Calculated properties

[r2SCAN meta-GGA] amorphous oxide with a metal composition of In:Ga:Zn = 1:3:6, Ga atom (bonded to 4 O; 3.58 Å from the defect) at an O vacancy holding one H (charge +1; as H on metal; the missing O was bonded to 1 Ga and 3 Zn; nearest metals Ga at 1.7 Å, Zn at 2.0 Å, Zn at 2.1 Å, Zn at 2.6 Å and Zn at 3.4 Å) (remark: not checked against measurements; a learned potential made the glass; without the cell's charged background, about 0.2 eV higher per unit of positive charge; with the core hole its sign may differ): initial-state Ga 1s core-level shift (CLS) from the mean Ga binding energy in the defect-free film = 0.07 eV, initial-state Ga 1s core-level shift (CLS) from the same atom's binding energy in the pristine structure = -0.01 eV
[G0W0 from r2SCAN + r2SCAN relaxation energies] Si2CN4 (Aea2), Au on Si's site (remark: spin-orbit coupling matters here, and is left out; less sure for a partly filled d or f shell; the host's gap may be too narrow; not converged with the cell's size; not checked against measurements): charge-state transition level (0/-) referenced to the VBM = 2.19 eV, charge-state transition level (-/2-) referenced to the VBM = 3.14 eV
[r2SCAN meta-GGA] amorphous In2O3 (a-In2O3), 8 non-hydroxyl O atoms (those within 4 Å of the defect) at interstitial H (charge -1; as a hydroxyl; nearest metals In at 2.5 Å, In at 2.6 Å, In at 2.8 Å, In at 2.9 Å and In at 3.0 Å) (remark: not checked against measurements; a learned potential made the glass; it may ionize in a larger cell; metals trap two of the electrons, and in HSE06 such forms are almost never as stable as charge +1; includes a lasting rearrangement of the glass; without the cell's charged background, about 0.2 eV higher per unit of positive charge): average initial-state O 1s core-level binding energy shift relative to the same atoms in the defect-free structure = -0.02 eV
[r2SCAN+rVV10] antipolar orthorhombic (Pbca) HfO2 with La on 12.5% of the cation sites and compensating vacancies on 3.12% of the O sites, with the dopants filling adjacent cation planes in turn, normal to the polar phase's a axis, Hf28La4O62 cell at its equilibrium lattice parameters: average effective coordination number of La = 7.0, d_mean(La), bond length = 2.434 Å, average effective coordination number of Hf = 6.5, d_mean(Hf), bond length = 2.125 Å, average effective coordination number of O = 3.2, d_mean(O), bond length = 2.137 Å
[r2SCAN meta-GGA] rhodium aluminide (Pm-3m, #221), iridium at the aluminum position (remark: not checked against measurements): dissolution energy of Ir with elemental bulk Ir and Al as reference states = 3.42 eV
[r2SCAN-D4//ωB97X-D3(BJ)] the gas-phase protolysis RhCl3 + CH3C(O)OH → Rh(CH3C(O)O)Cl2 + HCl (remark: the same calculation in ωB97M-V missed its lab check on activation energies; a ground state's spin is unsure): ΔH‡(298 K) relative to separated reactants on the triplet surface = -57.1 kJ/mol
[LAK on r2SCAN geometries] non-crystalline In-Zn oxide of metal composition In:Zn = 5:1, H on metal at an O vacancy holding two H (charge 0) (remark: such values missed their lab check, which had only other elements; a learned potential made the glass; some sites aren't minima in HSE06; some sites include a lasting rearrangement of the glass): site-averaged ²H NMR quadrupolar coupling magnitude C_Q (16 sites) = 0.053 MHz, ²H nuclear quadrupole coupling constant C_Q (absolute value, minimum over 16 sites) = 0.027 MHz, max abs(C_Q) for ²H over 16 sites = 0.077 MHz, 1σ variation over 16 sites in the unsigned ²H NMR quadrupolar coupling C_Q = 0.015 MHz, size of the quadrupole coupling C_Q of ²H, mean over the 6 sites where it's bonded to 2 In = 0.067 MHz, size of the quadrupole coupling C_Q of ²H, mean over the 3 sites where it's bonded to 3 In = 0.043 MHz
[HSE06-D3(BJ)//r2SCAN+rVV10] fluorinated α-Al2O3(0001), θ(F) = 10.2 nm⁻², reaction Al(CH3COO)2* + F* + CH3COOH(g) → Al(CH3COO)3* + HF(g) at a top Al atom (originally bonded to 3 F and 3 O), rebuilt surface structure, A_cell = 1.37 nm² (remark: not checked against measurements; the surface has many rebuilt forms, and lower ones may exist): reaction energy of ligand uptake = 0.13 eV
[BEEF-vdW on rev-vdW-DF2 geometries] bare (0001)-oriented cobalt surface, ordered monolayer of the carboxylic acid C19H38O2 (R-COOH → RCOO* + ½ H2, R = octadecyl), 3.81 molecules/nm², 1 per cell (remark: not checked against measurements): ΔE_rxn per molecule (vs uncoated surface + gas, negative if favourable) = -2.03 eV, work function of the bare surface = 5.13 eV
[HISS] a Si dangling bond (backed by two Si and one O) near the interface of HfO2 on Si(001), 0.4 Å into the Si from interface 1, the upper (001) face of Si against HfO2, total charge 0, reaction: Si• + HCl → Si-Cl + H (remark: one path at one site in one model; the released atom ends up bonded, not free; an end point may not be fully relaxed; the path dips below its end; the products have a lower arrangement; not checked against measurements): E_FS relative to neutral DB + HCl(g) = 0.37 eV
[HSE06 on r2SCAN geometries] amorphous oxide with a metal composition of In:Ga:Zn = 2:1:2, O atom (bonded to 3 In and 1 Ga at 1.89 to 2.35 Å), no defects, quench #5 (remark: such values missed their lab check; a learned potential made the glass): ¹⁷O quadrupole coupling C_Q (eQV_zz/h) = 3.03 MHz
[GGA-PBEsol] Si-site Sb at the commensurate tetragonal WSi2(110)/TiN(111) heterointerface, N-terminated on the TiN side, 1 solute per 0.71 nm², 4:9 surface unit cell match, twist angle 0.2°, TiN strain 1.2% and 0.4% (remark: the same calculation in r2SCAN missed its lab check; an idealized interface, with no sites tried inside the TiN; the fracture surfaces are metastable): ΔW_sep per solute atom (Rice-Wang), solute on the WSi2 fracture surface, negative for embrittlement = -1.62 eV